First-principles data

MgCu2HfTe4 (I-42m); PBEsol; electron effective mass m*: 0.43 m0
Zn5CuSiO8 (Immm); r²SCAN+D3(BJ) (remark: doubtful: it includes the strain energy of another functional's geometry); ΔEf: -1.73 eV per atom
CaAuZn3 (I4mm); PET-OMat-S (machine-learned potential); VRH shear modulus G: 12.53 GPa; VRH Young's modulus: 35.10 GPa; elastic constant C11: 62.86 GPa; elastic constant C12: 51.18 GPa; elastic constant C13: 58.32 GPa; elastic constant C33: 85.77 GPa
TiRuRhTl (F-43m), with the lattice vectors of TiRuRhAl; HSE03; calculated E_gap: 0.00 eV
ordered Mo0.5W0.5Pt2 (C2/m), under biaxial strain of +1.6% in the (100) plane; PET-MAD-S 1.6 (machine-learned potential); strain energy: 11.45 meV/atom; ⟨σ∥⟩ (tension positive): 7.257 GPa
CaSnTeO6 (P312), under uniaxial strain of +1% in the [1-100] direction; MACE-MPA-0 (machine-learned potential); volume: 14.1 A^3/atom
TaRh (P2_1/m); HSE06; near-Fermi-level density of states (DOS, window half-width ≈ 0.2 eV): 0.505 states/eV per atom; average vF: 5.922 10⁵ m/s; total energy with respect to the Pmma structure: -27.19 meV/atom
Mg7S5Se2 (R-3m); PBEsol; mh* (harmonic average over directions): 0.520 m0
SnS2, nanosheet, +2% in-plane biaxial strain; HSE06@PBE; calculated E_gap: 2.47 eV
Mo3Se4Te2 (P3m1), at 3 gigapascals; HSE06+D3; calculated minimum direct band gap: 1.280 eV
Pb5MgSe3Te3 (P3m1); r2SCAN; electron effective mass m*: 0.22 m0
CuCo5 (Cmmm), +1.5% biaxial strain in the (100) plane; HSE03; total magnetic moment per atom: 1.61 μB/atom
antiperovskite Ba3SnO, under biaxial strain of -1.5% in the (001) plane; SCAN+rVV10; strain energy: 4.223 meV/atom; ⟨σ∥⟩ (tension positive): -1.380 GPa
Hg4PbSe2Te3 (R3m); GAM; volume: 39.0 A^3/atom
PtHgF6 (R-3), -0.8% uniaxial strain along [0001]; DD-RSH-CAM; calculated E_gap: 6.12 eV
BaNbO3 (Pm-3m), at 12 gigapascals; BLYP; calculated E_gap: 0.00 eV
AlGaP2Te4Se4 (P1), -0.5% uniaxial strain along [100]; HSE06; a-axis lattice constant: 6.523 Å; unit-cell parameter b: 6.570 Å; unit cell dimension c: 8.674 Å; mass density: 4.427 g/cm^3; mean distance to the closest neighbouring atom: 2.336 Å; shortest Se–X distance (X in the first shell): 2.214 Å
VBr3, nanosheet; PBEsol; work function φ: 5.44 eV
FeCoMn4 (P2_1/m); PBEsol (remark: doubtful); volume: 10.5 A^3/atom
C32H34N2O2S2 (P-1), at 4.5 gigapascals; HSE06+D3(BJ) (remark: without LO-TO splitting); maximum zone-center phonon frequency (no LO-TO splitting): 3306 cm^-1
KBiN2 (Fd-3m); r2SCAN; near-Fermi-level density of states (DOS, window half-width ≈ 0.2 eV): 0.754 states/eV per atom
Zr2V2CN3 (Cmmm); PBEsol; volume: 10.5 A^3/atom
CBr2Se4 (Pna2_1), at 0.5 gigapascals; rVV10; calculated E_gap: 0.99 eV
CsTaN2O8 (C2/m); TASK; optical absorption threshold at 10 per micron: 4.266 eV; reflectivity at 589 nm: 9.466 %; refractive index n (λ = 589 nm): 1.889; imaginary refractive index (589 nm): 0.000; refractive index n (λ = 193 nm): 1.551; imaginary refractive index (193 nm): 0.417